HSE06 run on AgCNS [Pnnm] finished: d_max from C to its first coordination shell = 1.158 Å
HSE06 run on aluminum tetraoxycarbide [Cmc21], under uniaxial strain of +0.75% in the [001] direction finished: d_max from C to its first coordination shell = 1.957 Å, average transverse strain = -0.216 %
r2SCAN run on TiSi3C4 [Amm2], +2% (001) biaxial strain finished: d_max from C to its first coordination shell = 2.029 Å, perpendicular strain ε⊥ along the (001) normal = -1.754 %
r2SCAN run on Sn7C [Pmm2] finished: d_max from C to its first coordination shell = 2.425 Å
r2SCAN run on GeSiC [Imm2] finished: d_max from C to its first coordination shell = 2.044 Å
HSE06+D3 run on C2N2 [Pbca], at 4 GPa finished: d_max from C to its first coordination shell = 1.151 Å, relative change in volume ΔV/V0 = -24.10 %
r2SCAN run on W3VCN [Imm2], -3% (010) biaxial strain finished: d_max from C to its first coordination shell = 2.158 Å, perpendicular strain ε⊥ along the (010) normal = 1.361 %
r2SCAN run on Co2C [Pnnm], -1.2% uniaxial strain along [100] finished: d_max from C to its first coordination shell = 1.885 Å, average transverse strain = 0.428 %
HSE06 run on Rb2CuAuC4 [Pmmm] finished: d_max from C to its first coordination shell = 1.241 Å
r2SCAN run on Nb6C2ON3 [Cm], +2.4% (001) biaxial strain finished: d_max from C to its first coordination shell = 2.240 Å, perpendicular strain ε⊥ along the (001) normal = -1.631 %